Calculated properties

r²SCAN run on monoclinic ordered MgSe1.5S0.5 in Pm (remark: doubtful) finished: hole effective mass mh* harmonically averaged over directions = 0.583 mₑ
r2SCAN+rVV10 run on orthorhombic La2SrO4 in Cmcm (remark: doubtful: it includes the strain energy of another functional's geometry) finished: E_form = -3.46 eV per atom